formula	case	functional	remark	result
Si3C5	isolated sheet	GGA-PBEsol	doubtful	mean in-plane stiffness (2D Young's modulus) 184.4 N/m
boron nitride (BN)	isolated sheet	GGA-PBEsol	-	mean in-plane stiffness (2D Young's modulus) 276.7 N/m
ordered Si0.5Ge0.5C	isolated sheet	PET-MAD-S 1.6 (machine-learned potential)	-	mean in-plane stiffness (2D Young's modulus) 154.5 N/m
MoSTe	isolated sheet	r2SCAN+D3(BJ)	-	mean in-plane stiffness (2D Young's modulus) 108.1 N/m
tungsten(IV) telluride (WTe2)	isolated sheet	Stillinger-Weber (force field)	-	mean in-plane stiffness (2D Young's modulus) 83.63 N/m
MoSeTe	isolated sheet	PET-OMat-S (machine-learned potential)	-	mean in-plane stiffness (2D Young's modulus) 80.12 N/m
ZrSn2S6	isolated sheet	PET-MAD-S 1.6+D3(BJ) (machine-learned potential)	-	mean in-plane stiffness (2D Young's modulus) 63.48 N/m
vanadium trichloride (VCl3)	isolated sheet	GGA-PBEsol	-	mean in-plane stiffness (2D Young's modulus) 23.50 N/m; maximum spin magnetic moment on a single atom 1.885 Bohr magnetons